DFT results

RPBE + dilute-defect thermodynamics gives a Cu antisite on the Al site (CuAl) in monoclinic AlCu in No. 12 (Al 2d site, unit cell with β = 125°) (remark: not checked against measurements) a low-temperature effective formation energy at exact stoichiometry of 0.36 eV.
PBEsol + dilute-defect thermodynamics gives Ti on Si's site in TiSi2 in Cmcm (the 4c Si site whose nearest neighbor is Si at 2.38 Å) (remark: not checked against measurements) a low-temperature effective formation energy at exact stoichiometry of 2.25 eV.
RPBE + dilute-defect thermodynamics gives Si vacancy in NbSi2 in P6222 (remark: not checked against measurements) a low-temperature effective formation energy at exact stoichiometry of 2.19 eV.
RPBE + dilute-defect thermodynamics predicts that interstitial Si (Siᵢ) in orthorhombic YSi in No. 63 (remark: not checked against measurements) has a low-temperature effective formation energy at exact stoichiometry of 2.97 eV.
PBEsol + dilute-defect thermodynamics predicts that a Ni antisite on the Al site (NiAl) in orthorhombic NiAl₃ in No. 62 (Al site at Wyckoff position 8d) (remark: not checked against measurements) has a low-temperature effective formation energy at exact stoichiometry of 1.05 eV.
r2SCAN + dilute-defect thermodynamics gives a Si vacancy (VSi) in tetragonal W₅Si₃ in No. 140 (the 8h Si site) (remark: not checked against measurements) a low-temperature effective formation energy at exact stoichiometry of 1.53 eV.
RPBE + dilute-defect thermodynamics gives a Ti antisite on the Si site (TiSi) in orthorhombic TiSi in No. 62 (remark: not checked against measurements; it's magnetic in only some functionals) a low-temperature effective formation energy at exact stoichiometry of 3.17 eV.
PBEsol + dilute-defect thermodynamics predicts that a Co vacancy (VCo) in cubic CoSi in No. 198 (remark: not checked against measurements) has a low-temperature effective formation energy at exact stoichiometry of 1.36 eV.
r2SCAN + dilute-defect thermodynamics gives interstitial Al (Alᵢ) in cubic AlZr₃ in No. 221 (remark: not checked against measurements; a host atom left its site as it relaxed) a low-temperature effective formation energy at exact stoichiometry of 3.90 eV.
PBEsol + dilute-defect thermodynamics predicts that interstitial Pt (Ptᵢ) in tetragonal Pt₂Si in No. 139 (remark: not checked against measurements; may depend on the cell's size) has a low-temperature effective formation energy at exact stoichiometry of 2.57 eV.
PBEsol + dilute-defect thermodynamics gives interstitial Ca (Caᵢ) in tetragonal CaAl₄ in No. 139 (remark: not checked against measurements) a low-temperature effective formation energy at exact stoichiometry of 3.75 eV.
r2SCAN + dilute-defect thermodynamics gives a Mo antisite on the Al site (MoAl) in rhombohedral MoAl₅ in No. 167 (aluminum site at Wyckoff position 12c) (remark: not checked against measurements) a low-temperature effective formation energy at exact stoichiometry of 2.32 eV.
PBEsol + dilute-defect thermodynamics gives a Zr antisite on the Si site (ZrSi) in tetragonal Zr₂Si in No. 140 (remark: not checked against measurements) a low-temperature effective formation energy at exact stoichiometry of 3.08 eV.
PBEsol + dilute-defect thermodynamics gives interstitial La in Al2La in Fd-3m (having pushed one Al off its site) (remark: not checked against measurements) a low-temperature effective formation energy at exact stoichiometry of 4.55 eV.
PBEsol + dilute-defect thermodynamics gives a Zr antisite on the Al site (ZrAl) in cubic ZrAl₃ in No. 221 (remark: not checked against measurements) a low-temperature effective formation energy at exact stoichiometry of 0.91 eV.
r2SCAN + dilute-defect thermodynamics gives Al vacancy in Al2Y in Fd-3m (remark: not checked against measurements) a low-temperature effective formation energy at exact stoichiometry of 1.76 eV.